{"formula": "Li2CdPbO4", "sg": "P2/m", "xc": "r2SCAN meta-GGA", "E_f [eV atom⁻¹]": -1.50}
{"formula": "ZrTaGeSn", "sg": "#156", "xc": "PET-MAD-S 1.6 (machine-learned potential)", "E_f [eV atom⁻¹]": -0.33}
{"formula": "In₄SeS", "sg": "#166", "xc": "MACE-MPA-0 (machine-learned potential)", "E_f [eV atom⁻¹]": -0.30}
{"formula": "CrB-type YGe", "xc": "r2SCAN meta-GGA", "E_f [eV atom⁻¹]": -1.00}